Computed values

C2CaFe [Amm2] by r2SCAN => max. atomic moment 2.30 μ_B, magnetization 0.00 T, lowest energy among non-FM spin configurations, referenced to FM -15 meV per magnetic atom
Mn3AlN [Pm-3m] by r2SCAN => max. atomic moment 2.90 μ_B, magnetization 0.00 T, absolute value of the spin polarization at EF 0.00 %, lowest energy among non-FM spin configurations, referenced to FM -69 meV per magnetic atom
F6FeMn [C2/c] by HSE06 => max. atomic moment 4.11 μ_B, magnetization 0.00 T, lowest energy among non-FM spin configurations, referenced to FM -55 meV per magnetic atom
O6RuY2 [P2/c] by r²SCAN+rVV10 => max. atomic moment 0.92 μ_B, magnetization 0.00 T, lowest energy among non-FM spin configurations, referenced to FM -14 meV per magnetic atom